{"formula": "Fe7Sb10O18Cl8", "sg": "P-1", "xc": "r²SCAN+U+rVV10", "m*e (∥ layers) [m_e]": 1.4, "electron DOS effective mass [m_e]": 1.5, "effective density of states in the conduction band at 300 K [cm⁻³]": 4.8e+19, "energy separation to the next conduction band of the same spin [eV]": 0.61, "absolute energy difference between the majority- and minority-spin conduction band edges [eV]": 0.08, "effective hole mass for density of states calculations [m_e]": 9.5}
{"formula": "Cu3Na3As2", "sg": "R-3m", "xc": "r²SCAN shifted to the HSE06 gap", "long-wavelength refractive index": 3.37, "optical dielectric constant": 11.4, "refractive index at 589 nm": 4.41, "static electronic birefringence": 0.571, "optical anisotropy Δn (589 nm)": 1.392, "direct absorption edge (α = 1 μm⁻¹) [eV]": 1.21}
{"formula": "Hf3Ni3Sb4", "sg": "I-43d", "xc": "HSE06 hybrid DFT", "computed smallest valence-to-conduction band separation at the same k-point [eV]": 0.99, "bandgap calculated with spin–orbit coupling (SOC) [eV]": 0.71, "computed lowest direct energy gap with spin–orbit effects [eV]": 0.93}
{"formula": "CuBa8Si16", "sg": "Pm", "xc": "r2SCAN meta-GGA", "computed band gap [eV]": 0.0}
{"formula": "ordered Mg0.5Zn0.5O", "sg": "R-3m", "xc": "r2SCAN meta-GGA", "mean atomic volume [Å³/atom]": 12}
{"formula": "Mg8Mn", "sg": "I4/mmm", "xc": "r2SCAN meta-GGA", "interband imaginary permittivity ε″ at 3 eV": 4.0, "interband imaginary permittivity ε″ at 5 eV": 0.92}
{"formula": "CaTl3Li3I8", "sg": "R-3m", "xc": "r²SCAN+rVV10", "NN Li–I separation [Å]": 3.02, "NN Ca–I separation [Å]": 3.13, "NN Tl–I separation [Å]": 3.45}
{"formula": "ordered Hf0.25Zr0.75Se2", "sg": "R-3m", "xc": "r²SCAN+rVV10 shifted to the HSE06 gap", "computed blueshift of the absorption onset from the bandgap [eV]": 0.90, "direct absorption edge (α = 10 μm⁻¹) [eV]": 1.96, "absorption coefficient at 589 nm from direct transitions [per μm]": 14, "η_max of an ideal 0.5 μm thick solar cell (direct transitions only) [%]": 13.9}
{"formula": "Al2ZnMo", "sg": "I4/mmm", "xc": "r2SCAN meta-GGA", "Mo 4d partial density of states at the Fermi level per eV per Mo atom": 0.19, "Zn 3d partial density of states at the Fermi level per eV per Zn atom": 0.007, "Al 3p partial density of states at the Fermi level per eV per Al atom": 0.032}
{"formula": "C6H12Cl6N8O2P6", "sg": "P-1", "xc": "r²SCAN+rVV10", "C 2p orbital occupancy per atom": 3.0, "band center ε_2p − E_VBM of occupied C states [eV]": -4.56, "H 1s orbital occupancy per atom": 0.7, "band center ε_1s − E_VBM of occupied H states [eV]": -4.79, "P 3p orbital occupancy per atom": 1.5, "band center ε_3p − E_VBM of occupied P states [eV]": -6.21}
{"formula": "Cr3As", "sg": "Pm-3n", "xc": "r2SCAN meta-GGA", "G [GPa]": 79.1, "elastic modulus [GPa]": 153, "transverse contraction ratio": -0.03, "density [g/cm3]": 7.31, "inverse volume compressibility [GPa]": 47.7, "universal anisotropic index": 0.01}
{"formula": "CuCo2Sc3", "sg": "P4/mmm", "xc": "r2SCAN meta-GGA", "interband imaginary permittivity ε″ at 3 eV": 13, "interband imaginary permittivity ε″ at 5 eV": 8.2}
{"formula": "ordered LaPdSb0.5P0.5", "sg": "P-6m2", "xc": "r2SCAN meta-GGA", "mean atomic volume [Å³/atom]": 23}
{"formula": "Ir2YLaP2O2", "sg": "P4mm", "xc": "r2SCAN meta-GGA", "remark": "metallic, and in good metals electrons carry most of the heat", "B/G ratio": 2.13, "longitudinal acoustic velocity [km/s]": 4.83, "shear sound velocity [km/s]": 2.60, "average sound velocity [km/s]": 2.90, "TD [K]": 339, "κph,min [W m-1 K-1]": 0.86}
{"formula": "Al5Sc3O12", "sg": "Ia-3d", "xc": "r2SCAN meta-GGA", "Sc 3d orbital occupancy per atom": 1.1, "band center ε_3d − E_VBM of occupied Sc states [eV]": -2.18, "Al 3p orbital occupancy per atom": 0.7, "band center ε_3p − E_VBM of occupied Al states [eV]": -3.26, "O 2p orbital occupancy per atom": 5.1, "band center ε_2p − E_VBM of occupied O states [eV]": -2.02}
{"formula": "Ni8Ir2Ge", "sg": "C2/m", "xc": "r2SCAN meta-GGA", "worst-axis resistivity scaling figure of merit ρ0 × λ [×10⁻¹⁶ Ω m²]": 16.2, "charge-current spin polarization Pj [%]": 33}
{"formula": "ordered Mg1.5Zn4.5Cu", "sg": "Immm", "xc": "r2SCAN meta-GGA", "wavelength of the dip in R(λ) [nm]": 540, "reflectance at the dip [%]": 71}
{"formula": "La4O4SeS2", "sg": "Amm2", "xc": "HSE06 hybrid DFT", "computed band gap [eV]": 3.2}
{"formula": "ZrNiZn", "sg": "P-62m", "xc": "r2SCAN meta-GGA", "mean atomic volume [Å³/atom]": 15}
{"formula": "NaMn(CO3)(PO4)", "sg": "P21", "xc": "r²SCAN+U", "NN C–O separation [Å]": 1.21, "NN P–O separation [Å]": 1.52, "NN Mn–O separation [Å]": 1.86, "NN Na–O separation [Å]": 2.26}
{"formula": "C16H26B2N2O8", "sg": "P1", "xc": "r²SCAN+rVV10", "effective hole mass mh parallel to [10−1] [m_e]": 7.3, "effective mass of holes at 3° to the b-axis [m_e]": 20}
{"formula": "In2ZnRh2", "sg": "Immm", "xc": "r2SCAN meta-GGA", "Rh 4d partial density of states at the Fermi level per eV per Rh atom": 0.37, "Zn 3d partial density of states at the Fermi level per eV per Zn atom": 0.011, "In 5s partial density of states at the Fermi level per eV per In atom": 0.054, "In 5p partial density of states at the Fermi level per eV per In atom": 0.28}
{"formula": "Fe2Zr2Si2C", "sg": "C2/m", "xc": "r2SCAN meta-GGA", "elastic tensor component C46 [GPa]": -3.6}
{"formula": "ZrPdBaTe3", "sg": "P2_1/m", "xc": "HSE06 hybrid DFT", "computed band gap [eV]": 0.0}
{"formula": "YCa4Se5", "sg": "I4/m", "xc": "r²SCAN+rVV10", "400–700 nm absorption cross section per volume of a sphere in water in the small-particle limit [μm²/μm³]": 1.1, "700–1350 nm absorption cross section per volume of a sphere in water in the small-particle limit [μm²/μm³]": 20}
{"formula": "CrCoIr2", "sg": "Cmcm", "xc": "r2SCAN meta-GGA", "NN Co–Ir separation [Å]": 2.59, "NN Cr–Ir separation [Å]": 2.61}
{"formula": "LaV2Al20", "sg": "Fd-3m", "xc": "r2SCAN meta-GGA", "Al 3p orbital occupancy per atom": 2.1, "band center ε_3p − EF of occupied Al states [eV]": -4.29}
{"formula": "Ni14GeAs", "sg": "P4/mmm", "xc": "r2SCAN meta-GGA", "modulus of the arsenic nuclear quadrupole coupling e²Qq/h [MHz]": 9.68, "As NQR frequency ν_NQR (highest line) [MHz]": 5.30}
{"formula": "In3PtLa2", "sg": "P6_3/mmc", "xc": "r2SCAN meta-GGA", "mean atomic volume [Å³/atom]": 25}
{"formula": "Y3Bi2Te", "sg": "Immm", "xc": "r²SCAN+rVV10", "Y 4d orbital occupancy per atom": 2.0, "Bi 6s orbital occupancy per atom": 1.6, "band center ε_6s − EF of occupied Bi states [eV]": -11.49, "Bi 6p orbital occupancy per atom": 3.9, "band center ε_6p − EF of occupied Bi states [eV]": -2.92, "Te 5s orbital occupancy per atom": 1.6}
{"formula": "Mg4In4Ga", "sg": "I4/mmm", "xc": "r2SCAN meta-GGA", "Mg-site Vzz [×10²¹ V/m²]": -0.09, "asymmetry parameter of the electric field gradient at Mg": 0.89, "modulus of the magnesium nuclear quadrupole coupling e²Qq/h [MHz]": 0.419, "Mg NQR frequency ν_NQR (highest line) [MHz]": 0.113, "In-site Vzz [×10²¹ V/m²]": 2.62, "asymmetry parameter of the electric field gradient at In": 0.51}
{"formula": "Y6CP2Se3", "sg": "C2/m", "xc": "r2SCAN meta-GGA", "Y 4d partial density of states at the Fermi level per eV per Y atom": 0.51, "C 2p partial density of states at the Fermi level per eV per C atom": 0.072, "P 3p partial density of states at the Fermi level per eV per P atom": 0.069, "Se 4p partial density of states at the Fermi level per eV per Se atom": 0.069}